Computed values

bare Mo(110) vs. hydroxylated m-ZrO2(-111), σ(μ-OH) = 4.5 nm⁻², initial uptake of MoCl5 after the inhibitor bis(dimethylamino)dimethylsilane (100 Pa; a layer with a one-molecule gap in each cell wherever it stays), precursor at 10 Pa | transition-state theory on optB88-vdW//r2SCAN+rVV10 (no better than guessing on published processes) (remark: r2SCAN+rVV10 missed its lab check on sticking probabilities; first steps on ideal surfaces, not a film's selectivity; this approach missed its lab check on selectivity; uptake on Mo(110) is rough) | log10 of the uptake rate on Mo(110) over that on ZrO2 (250 °C): 0.0